First-principles data

At the r²SCAN+rVV10 level, a 3-layer-thick WS<sub>2</sub> film with an AbA–CaC–AcA stacking pattern (sites lettered from the bottom, anions in capitals) shows a lattice constant (fixed at the monolayer value) of 3.173 Å.

At the rev-vdW-DF2 level, 6L WSe<sub>2</sub> (AbA/BcB/CaC/AbA/BcB/CaC) (sites lettered from the bottom, anions in capitals) (remark: not checked against measurements) shows a lattice constant (fixed at the monolayer value) of 3.299 Å, an interlayer binding energy per unit area per interface of 22.50 meV/Å^2, an electrostatic potential jump from the vacuum below to the vacuum above of -267.1 mV and an out-of-plane 2D polarization (positive upward) of -2.365 pC/m.